Calculated properties

We ran PET-OMAD-S (machine-learned potential) on Y3AuZn2 (space group P-3m1) and found that its second-order elastic constant C44 is 28.58 GPa, its ν_VRH is 0.304, its isotropic aggregate VP is 3.892 km/s, its polycrystalline shear wave velocity is 2.065 km/s and its Debye temperature derived from elastic moduli is 245.1 K.
We ran r2SCAN on cubic Sr2AgAs (strontium silver arsenide) (space group Fm-3m) (remark: doubtful: the gap is so narrow that the bands may be inverted) and found that its me* is 0.15 mₑ.
We ran PBEsol on NbZr2SiC4 (space group P3m1) and found that its second-order elastic constant C33 is 300.1 GPa, its second-order elastic constant C44 is 27.81 GPa, its ν_VRH is 0.366, its isotropic aggregate VP is 6.701 km/s, its polycrystalline shear wave velocity is 3.077 km/s and its Debye temperature derived from elastic moduli is 427.9 K.
When rhombohedral K3Au3P2 (potassium gold phosphide) (space group R-3m) is calculated with PBEsol (remark: without LO-TO splitting), the highest optical phonon frequency at Γ is 345 cm^-1.
When Ba2N2F (space group C2/c) is calculated with vdW-DF3-opt2, the formation energy is -1.69 eV atom⁻¹.
When rhombohedral FrRb2Ag3As2 (francium rubidium silver arsenide) (space group R-3m) (same cell size and shape as FrRb2Ag3P2) is calculated with HSE06, the calculated band-gap energy is 1.83 eV.
We ran LDA on rhombohedral As1 Cd1 I1 Sr1 (space group R-3m) (remark: doubtful: it includes the strain energy of another functional's geometry) and found that its formation energy is -1.14 eV atom⁻¹.
When rutile SnO2 (space group P4_2/mnm) (uniaxially strained by -1% along [001]) is calculated with DD-RSH-CAM, the calculated Eg (direct) is 4.082 eV. Experimentally, unstrained SnO2 (tetragonal, P42/mnm) has a band gap of 3.6 eV.
When orthorhombic Ga2 S2 Se2 Sr1 (space group Cccm) is calculated with optB88-vdW, the calculated Eg (direct) is 2.124 eV.
When tetragonal intermetallic Mg4IrCu (space group I422) (under 2.5 GPa) is calculated with vdW-DF-cx, the atomic volume is 17.5 A^3/atom.
We ran vdW-DF-cx on Li2Po (space group Fm-3m) and found that its atomic volume is 25.7 A^3/atom.
When cubic Rb2LiScF6 (rubidium lithium scandium fluoride) (space group Fm-3m) is calculated with LDA, the atomic volume is 13.2 A^3/atom.